First-principles data

Ta4MoC4(001) slab (I4/m)
functional: RPBE
adsorption energy of O by RPBE: -0.87 eV

FeCo6Ga5 (Cmmm)
functional: r²SCAN
energy of the cheapest swap of two unlike atoms: 0.02 eV

Nb3Cr3N (Fd-3m), neutral N vacancy, N-rich
functional: r²SCAN
formation energy: 3.74 eV

ordered Mg0.5Cd0.5SiP2 (I-4), silicon-site cobalt
functional: the study of a defect (r2SCAN, against HSE06's band edges)
defect's formation energy in mid-gap, under the growth that favours it: 2.55 eV
defect's formation energy in mid-gap on its cheapest site, under the growth that favours it: 2.55 eV

Pr2Ni7P4 (Pmn21)
functional: r²SCAN
density: 7.39 g/cm³
energy above competing phases: 1 meV/atom
states at Fermi level: 0.53 per eV per atom

Nd2Ni12P7 (P-6)
functional: GGA-PBEsol
density: 7.76 g/cm³
energy above competing phases: 2 meV/atom
states at Fermi level: 0.49 per eV per atom

MgCu7Al5 (Imm2)
functional: r²SCAN
volume: 13.6 Å³/atom

Lu12Y11AgO24(O2)12 (Cm)
functional: r²SCAN
volume: 12.5 Å³/atom

La4Pb2Bi(310) slab (I-42d)
functional: r2SCAN+rVV10
surface energy: 0.98 J/m2

ordered ZnTe0.5S0.5(110) slab (I-42d)
functional: the study of adsorption in HSE06+D4 (starting from r2SCAN+rVV10's structures)
adsorption energy of O by HSE06+D4: 1.95 eV
adsorption energy of S by HSE06+D4: 0.39 eV
adsorption energy of O less that of S by HSE06+D4: 1.565 eV

V8Cr (I4/mmm), (110) surface
functional: r²SCAN
work function: 4.80 eV

CaMg5 (P-62m)
functional: r²SCAN
density: 1.75 g/cm³
energy above competing phases: 44 meV/atom
cohesive energy: 1.79 eV/atom
states at Fermi level: 0.49 per eV per atom